| crystal | system | method | remark | result |
|---|---|---|---|---|
| AbA BcB AbA polytype of 3-layer MoS2 | stacking written from the bottom layer up, anion sites capitalized | optB86b-vdW | not checked against measurements; this method probably binds layers somewhat too strongly | interlayer binding energy (per interface) 25.18 meV/Å² |
| SiO2 on Si0.75Ge0.25(110) strained to the silicon lattice | Si dangling bond (backed by three Si, a centre of the Pb family) with added O near the interface, 0.8 Å from interface 2 on the Si0.75Ge0.25 side | r²SCAN | one site in one model; the site was built around H, so may be tight; a lower structure may be missing; the passivant also bonds to other atoms; the defect moves or rebonds away from this site; not checked against measurements | binding energy (positive if bound) relative to a free O atom (charge +1 before and after) 6.31 eV; binding energy (positive if bound) relative to a free O atom (charge 0 before and after) 6.03 eV; binding energy (positive if bound) relative to a free O atom (Fermi level at the VBM of Si0.75Ge0.25) 6.08 eV; binding energy (positive if bound) relative to a free O atom (Fermi level at mid-gap of Si0.75Ge0.25) 6.03 eV; binding energy (positive if bound) relative to a free O atom (Fermi level at the CBM of Si0.75Ge0.25) 6.03 eV |